First-principles data

zinc-blende ZnS (F-43m, cubic), Ag(Zn) | HSE06 | transition level above valence band (+1/0) 0.03 eV | transition level below conduction band (+1/0) 3.34 eV | transition level above valence band (0/-1) 0.60 eV | transition level below conduction band (0/-1) 2.78 eV [measured: ZnS (phase not stated): defect level above the valence band 0.8 eV (for Ag, acceptor, approximate), defect level above the valence band 720 meV (for Ag, acceptor)]
silicon, Ga(Si)–H(i) | HSE06 | net spin moment (charge 0) 0 μB
Co1 Ge1 Te1 (Pbca, orthorhombic), Sb(Te), at the defect's most favorable μ limit | r2SCAN with HSE06 band edges | formation energy with Fermi level in mid gap 0.44 eV
Bi2Fe3.5Al0.5O9 (Pbam, orthorhombic), random alloy | r2SCAN+U | energy of formation -1.73 eV per atom
Gd1 P5(10-1) slab (P21/m, monoclinic), top layer P, then GdP2, from the bulk band edges | HSE06 | electron affinity 4.51 eV
Ca2 O9 V2(11-1) slab (C2/c, monoclinic), top layer Ca, then 2 O, from the bulk band edges | HSE06 | electron affinity 2.61 eV
monoclinic ZrO2 (P21/c), Nb on Zr's site next to interstitial F | PBE0 (remark: Nb_Zr–F_i can rearrange into a lower defect; F_i can rearrange into a lower defect) | binding energy (positive if they attract) (Nb_Zr(+1) + F_i(-1) → Nb_Zr–F_i(0)) 0.28 eV | binding energy (positive if they attract) (Nb_Zr(0) + F_i(-1) → Nb_Zr–F_i(-1)) 0.10 eV | binding energy (positive if they attract) (Nb_Zr(-1) + F_i(-1) → Nb_Zr–F_i(-2)) 0.00 eV
Ba(NH3)(BH4)2 (Pnma), (101) surface, ending in 2 H over half a plane of H and H, from the bulk band edges | r2SCAN | ionization potential 7.11 eV
W1−xCrx (x = 0.5) (Im-3m, cubic), random alloy | r2SCAN | volume 14.3 Å³ per atom
Al10 V1 (Fd-3m, cubic), Al and V on each other's sites, charge: 0 | r2SCAN | energy to exchange two nearby atoms 2.82 eV
As2 Ca1 O6 (P-31m, trigonal), Er(Ca), at the defect's most favorable μ limit | r2SCAN with HSE06 band edges | formation energy with Fermi level at valence band top (charge +1) -2.78 eV | formation energy with Fermi level at valence band top (charge -1) 7.55 eV
Cu2 Ga2 S3 Te1 (C2, monoclinic), Ga(Cu), at the defect's most favorable μ limit | r2SCAN with HSE06 band edges (remark: further charges may be stable) | formation energy with Fermi level at valence band top (charge +2) -0.39 eV | formation energy with Fermi level at valence band top (charge 0) 1.61 eV | formation energy with Fermi level at valence band top (charge -1) 3.58 eV
parsonsite (Pb2UO2(PO4)2), Pb and U on each other's sites, charge: 0 | r2SCAN | energy to exchange two nearby atoms 3.47 eV
La2Si3O9 (P63/m), (10-11) surface, ending in SiO over O, from the bulk band edges | HSE06 | electron affinity 1.35 eV
ordered Mg0.25Hg0.75Se (P-43m, cubic), Hg(Se) | DD-RSH-CAM | transition level above valence band (+2/+1) 1.02 eV | transition level below conduction band (+2/+1) 0.01 eV | transition level above valence band (+1/0) 1.04 eV | transition level below conduction band (+1/0) 0.00 eV
K8 Na3 Tl13(10-11) slab (R-3m, rhombohedral), top layer Na, then 2 K | r2SCAN | work function 2.07 eV
Ag1 Cu7(011) slab (Pmmm, orthorhombic), top layer Cu, then Cu, Cu and Ag | r2SCAN | work function 4.40 eV
cubic perovskite BaNbO3 (Pm-3m), (111) surface, ending in half a plane of Nb over BaO3 | r2SCAN | surface energy 1.60 J/m²
black zinc diphosphide, Si(P), reduced coordinates (0.08, 0.74, 0.89), position 4e | r2SCAN with HSE06 band edges | emission width at 300 K (hole capture at charge -1) 0.21 eV
Mo1 O5 Te1 (P21/c, monoclinic) | r2SCAN+rVV10 | calculated least direct gap 3.03 eV | calculated band gap with spin-orbit coupling 2.99 eV
ZnGexSi1−xP2 (x = 0.75) (I-42d, tetragonal), random alloy | r2SCAN | mixing energy 1.0 meV/atom | interaction parameter 0.021 eV per shared site | density 3.99 g/cm³ | volume above Vegard's law 0.0 %
cubic perovskite CsCaF3 (Pm-3m), interstitial F | HSE06 | transition level above valence band (+1/0) 0.27 eV | transition level below conduction band (+1/0) 8.97 eV | transition level above valence band (0/-1) 2.65 eV | transition level below conduction band (0/-1) 6.59 eV
antifluorite magnesium germanide, Sc(Mg), at the defect's most favorable μ limit | r2SCAN with HSE06 band edges | formation energy with Fermi level in mid gap 0.28 eV
sodalite-type tetracalcium trialuminate, H(i), at the defect's most favorable μ limit | r2SCAN with HSE06 band edges | formation energy with Fermi level at valence band top (charge +1) -2.07 eV | formation energy with Fermi level at valence band top (charge 0) 1.68 eV | formation energy with Fermi level at valence band top (charge -1) 6.08 eV